{"formula": "perovskite KTaO3 with 1 Nb for Ta in 8 formula units", "case": "stress-free, space group R3m", "xc": "r2SCAN+rVV10", "remark": "not checked against measurements", "effective coordination number of Ta": 6, "max. Ta displacement from ideal site [Å]": 0.04, "mean Nb–X distance (X = bonded atom) [Å]": 1.988, "d_min of Nb bonds [Å]": 1.949, "effective coordination number of Nb": 5.9, "max. Nb displacement from ideal site [Å]": 0.07}